Simulation summary

We ran RPBE//rev-vdW-DF2 on SiCl adsorbed on Rh(100) (remark: the same calculation in rev-vdW-DF2 missed its lab check) and found that its E_f [SiH₄(g)/HCl(g)/H₂(g) reference] is -2.99 eV.
We ran RPBE//rev-vdW-DF2 on SiHI2 adsorbed on Si-terminated PtSi(011) (axes b < a < c) precovered with 6.3 I per nm² (1.58 nm² cell) (remark: the same calculation in rev-vdW-DF2 missed its lab check on clean surfaces) and found that its E_f [HI(g)/SiH₄(g)/H₂(g) reference] is 0.88 eV and its change in adsorption energy relative to the clean surface (positive = weaker binding) is 2.73 eV.
We ran RPBE//rev-vdW-DF2 on Co(CH3CH(CH3)NCHCNCH(CH3)CH3)(iPr-dad) adsorbed on Co/Si-terminated CoSi2(110) (iPr-dad: 1,4-diisopropyl-1,4-diazabutadiene) (remark: the same calculation in rev-vdW-DF2 missed its lab check) and found that its formation energy ΔEf with respect to solid cobalt and gaseous CH₄, NH₃ and H₂ is 19.58 eV.
We ran HSE06 (relaxed in HSE06) on the F-for-O substitution in amorphous Ga-Zn oxide with 2 Ga to every 1 Zn (at an O site originally bonded to Ga at 1.82 Å, Ga at 1.95 Å, Zn at 1.98 Å, Fermi level at the conduction band minimum, against ½F2 and ½O2) (remark: a learned potential made the glass; not checked against measurements; one site in one model; includes a lasting rearrangement of the glass) and found that its E_form, charge state -1 is 0.14 eV.
We ran RPBE//rev-vdW-DF2 on CHC(ads) on N-precovered Ir(111) with an N areal density of 3.9 × 10^14 cm⁻² (1.03 nm² cell) (remark: the same calculation in rev-vdW-DF2 missed its lab check on clean surfaces) and found that its reaction energy of formation from gaseous CH₄ and gaseous H₂ is 3.79 eV and its change in adsorption energy relative to the clean surface (positive = weaker binding) is 0.58 eV.
When atomic H adsorbed on Si-terminated tetragonal MoSi2(112) precovered with 7.3 O per nm² (1.24 nm² cell) is calculated with r2SCAN+rVV10//rev-vdW-DF2 (remark: the same calculation in rev-vdW-DF2 missed its lab check on clean surfaces; the surface itself rearranges; the layer rearranges into a lower form than its reference; may include a further rebuilding of the surface), the formation energy relative to H₂(g) is -0.03 eV and the change in adsorption energy relative to the clean surface (positive = weaker binding) is 0.60 eV.
We ran rev-vdW-DF2 on hydrogen adatom on Si-terminated NiSi₂(111) bearing 10.4 preadsorbed Si atoms per square nanometre (1.15 nm² cell) (remark: this method missed its lab check on clean surfaces) and found that its formation energy relative to H₂(g) is -0.56 eV and its change in adsorption energy relative to the clean surface (positive = weaker binding) is -0.27 eV.
When interstitial H near the interface of SiO2 on relaxed Si0.25Ge0.75(001) (8.7 Å into the Si0.25Ge0.75 from interface 1, bonded to 1 Ge + 1 Si at charge +1, bonded to 1 Si at charge -1, Fermi level at the VBM of Si0.25Ge0.75, against H2 molecules) is calculated with r2SCAN (remark: one site in one model; not checked against measurements), the E_form(q = 0) is 1.67 eV.
When H_i in the interfacial region of HfO₂ on Ge(001) (3.8 Å into the amorphous HfO2 from interface 1, the upper (001) face of Ge against HfO2, bonded to 1 O at charge +1, bonded to 3 Hf at charge -1, Fermi level at the VBM of Ge, against H2 molecules) is calculated with HISS (remark: one site in one model; includes a wider rearrangement of the stack; its rebonding leaves an atom further out short of a bond; not checked against measurements), the E_form(q = 0) is 1.18 eV and the E_form(q = -1) is 1.47 eV.
When O_i near the HfO₂/GaN(0001) interface (4.4 Å into the amorphous HfO2 from interface 2, the N face, (000-1), of GaN against HfO2, bonded to 3 Hf + 1 O at charge 0, bonded to 4 Hf at charge -2, Fermi level at the VBM of GaN, against O2 molecules) is calculated with r2SCAN (remark: one site in one model; includes a wider rearrangement of the stack; not converged with the cell's size; not checked against measurements), the E_form(q = 0) is 0.26 eV.
We ran HSE06 on H_i in the interfacial region of GeO₂ on Ge(001) (5.0 Å into the amorphous GeO2 from interface 1, bonded to 1 O at charge +1, bonded to 1 O at charge -1, Fermi level at the VBM of Ge, against H2 molecules) (remark: one site in one model; the H stays a proton, with its electrons on the stack's own atoms; not converged with the cell's size; not checked against measurements) and found that its E_form(q = 0) is 0.39 eV.
We ran optB88-vdW//rev-vdW-DF2 on CH3NC(CH2)N adsorbed on Al/Cu-terminated η2-CuAl(001) (axes b < c < a) (remark: the same calculation in rev-vdW-DF2 missed its lab check) and found that its E_f [CH₄(g)/NH₃(g)/H₂(g) reference] is 1.80 eV.